With transition-state theory on rev-vdW-DF2//r²SCAN+rVV10 (no better than guessing on published processes), we obtain for the initial uptake of tricarbonyl(trimethylenemethane)ruthenium after the inhibitor bis(dimethylamino)dimethylsilane (100 Pa; a layer with a one-molecule gap in each cell wherever it stays) on bare Ru(0001) versus amorphous Ta2O5 with 4.7 OH per nm² (precursor at 10 Pa) (remark: this method missed its lab check on sticking probabilities; first steps on ideal surfaces, not a film's selectivity; one patch of a glass that a learned potential made; the limits are for a further step that takes 1 s or no time; the slab has a lower form; this approach missed its lab check on selectivity; uptake on Ru(0001) may be too high) a lower limit of log10 of the uptake rate on Ru(0001) over that on Ta2O5 (150 °C) of 13.0 and a upper limit of log10 of the uptake rate on Ru(0001) over that on Ta2O5 (150 °C) of 19.4.